Simulation summary

Q: What does DLPNO-CCSD(T)/CBS//B3LYP-D4 plus ωB97M-V/SMD solvation give for HF-mediated Si–N bond cleavage in the Si(NH2)2F-NHSiH3 cluster model of SiN_x in water (1 further explicit water, etchant at 1 mol/L, an alternative to the lowest path found, associative path) (remark: this method missed its lab check; ωB97M-V's Si-N barriers are far below those from measured etch rates)?
A: The largest free energy barrier at 25 °C measured from the reactants or any preceding minimum is 101.2 kJ/mol.

Task: estimate the r2SCAN+rVV10 result for the etch step (*Si)3SiH + F2(g) → (*Si)2SiHF + *SiF (F2 breaking the Si-Si back bond) on Si(111), with one H on each top Si atom (1.15 nm² cell).
Answer: length of the new Si-F bond in the product (shorter of two) 1.62 Å and length of the new Si-F bond in the product (longer of two) 1.65 Å

Q: What does RPBE give for GeH4 on clean W(110) (coverage 0.88 per nm², reacted: split into GeH (on W) and 3 × H (on W), 3 Ge-H bonds opened) (remark: the same calculation in r2SCAN+rVV10 missed its lab check)?
A: The reactive adsorption energy from the gas (negative if exothermic) is -3.67 eV.

Q: What does DFT-r2SCAN give for an In atom (bonded to 5 O; to 6 O without the defect; 2.40 Å from the defect) at an O vacancy (charge 0; the missing O was bonded to 2 In and 2 Zn; nearest metals In at 1.7 Å, Zn at 1.8 Å, In at 2.4 Å, Ga at 3.0 Å and Zn at 3.5 Å) in amorphous InGaZnO4 (remark: not checked against measurements; a learned potential made the glass; includes a lasting rearrangement of the glass; with the core hole its sign may differ)?
A: The initial-state contribution to the In 1s binding energy shift from the average over In atoms in the defect-free film is -0.15 eV and the initial-state contribution to the In 1s binding energy shift, referenced to the same atom with no defect present is 0.12 eV.